DFT results

1. D022 VAl3 (space group I4/mmm), Sc substituting for Al (site 1 of 2), 1 in 27: PET-OMAD-S (machine-learned potential) substitution energy 0.40 eV
2. ordered InP0.125As0.875 (space group R3m), Zn_In center (site 8 of 8), with 12.5% zinc: DFT (PBEsol) computed highest occupied to lowest unoccupied eigenvalue gap 0.000 eV
3. Fe7InN2 (space group Fm-3m): SevenNet-l3i5 (machine-learned potential) compression modulus 258 GPa
4. Zr3Ti2NbN6 (space group P3m1), vanadium dopant on a Nb site, sublattice concentration 1/4: DFT (PBEsol) (remark: doubtful: the cells may differ in a second way, such as a distortion that only some of them made, so their differences needn't come from the stated change) substitution energy 0.38 eV
5. NbRhAu(110) surface (space group I4mm), 9.5 Å thick film: WC workfunction 5.00 eV
6. Ti4MoAl3 (space group Cm), neutral Ti_Al center (next to 3 Al, 2 Mo and 7 Ti), 32-site supercell, all Δμ = 0 relative to the elemental phases: vdW-DF2 (remark: doubtful: it includes the strain energy of another functional's geometry) energy of formation 0.79 eV
7. In3Al2P4Sb (space group Cm), neutral In_Al center (next to 3 P and 1 Sb), 30-site supercell, all Δμ = 0 relative to the elemental phases: r2SCAN meta-GGA energy of formation 0.19 eV
8. KCaClBr2(110) surface (space group Cmcm), 12.1 Å thick film: HSE06 hybrid DFT ionization potential 7.28 eV
9. Ni2CuAl(100) surface (space group I-4m2), 7.1 Å thick film: MGGAC workfunction 4.74 eV
10. CaInF6(001) surface (space group Fm-3m), 8.6 Å thick film: r2SCAN+D3(BJ) workfunction 10.23 eV
11. Nb4AgSnC2(11-20) surface (space group P-6m2), 4.8 Å thick film: DFT (PBEsol) workfunction 3.99 eV
12. BaSn2Te3(100) surface (space group C2/c), 14.0 Å thick film: TPSS computed smallest valence-to-conduction band gap at the same k-point 1.093 eV
13. half-Heusler ZrPdGe (space group F-43m), Sc_Zr center, sublattice concentration 1/8: DFT-LDA (remark: doubtful: it includes the strain energy of another functional's geometry) substitution energy 0.12 eV
14. SnGe6Se3Te4 (space group Cm), neutral Va_Ge center (site 4 of 6), 42-site supercell, all Δμ = 0 relative to the elemental phases: DFT-LDA (remark: doubtful: it includes the strain energy of another functional's geometry) energy of formation 0.96 eV
15. Sn3Ge3Se2Te4 (space group P1), Ga_Ge center (site 3 of 3), sublattice concentration 1/6: HSE06 hybrid DFT computed widest band gap in the vicinity of the Fermi level 0.509 eV, computed highest occupied to lowest unoccupied eigenvalue gap 0.000 eV
16. InSbCl6 (space group P312), neutral O_i center, 24 atoms/cell: HSE06+D3(BJ) computed widest band gap in the vicinity of the Fermi level 3.651 eV, computed highest occupied to lowest unoccupied eigenvalue gap 3.651 eV
17. Te2As2S (space group C2/m): r2SCAN+D3(BJ) compression modulus 36 GPa
18. Hf6RuS (space group P-1): PET-OMat-S (machine-learned potential) heat of formation -0.41 eV per atom
19. W3MoS2Te6 (space group Pmm2), neutral W vacancy (site 3 of 3), 24-atom cell, from the pure elements: DFT-LDA (remark: doubtful: it includes the strain energy of another functional's geometry) energy of formation 2.61 eV
20. Sr3Ga3Ge2NbO14 (space group P321), Al_Ga center, sublattice concentration 1/6: r2SCAN meta-GGA substitution energy -2.97 eV
21. CaFAt (space group P4/nmm): r2SCAN+D3(BJ) volume 25.4 Å3/atom
22. HfPd2Sn, (110)-oriented film, approximately 9 Å thick, with Mg on the outermost Hf sites: HSE06 hybrid DFT workfunction 4.39 eV
23. Ti2Mn2Ir2AlGe (space group P-4m2): DFT (PBEsol) electronic density of states near the Fermi level (within about 0.4 eV) 0.784 states/eV per atom, spin polarisation near the Fermi level -36.37 %, largest single-site spin moment (m_max) 0.419 μB
24. MoPd4(10-11) surface (space group R-3m), 4.7 Å thick film: HSE03 computed band-gap energy 0.00 eV